The reaction Ru(EtCp)(dmpd) → C14H19Ru* + H* (by C-H scission; Ru(EtCp)(dmpd) = (2,4-dimethylpentadienyl)(ethylcyclopentadienyl)ruthenium) at a full inhibitor layer of ethanol (bound by EtOH → C2H5O* + ½ H2; 5.7 per nm²), less one molecule per cell, on clean Ru(0001) (surface cell area 1.57 nm²) was studied in r2SCAN+rVV10 (remark: the inhibitors move aside, over an unknown barrier), where its Bader atomic charge of the Ru atom taking part in the reaction, at the transition state equals 0.08 e, its Bader atomic charge of the C atom taking part in the reaction, at the transition state equals -0.15 e and its Bader atomic charge of the H atom taking part in the reaction, at the transition state equals -0.03 e.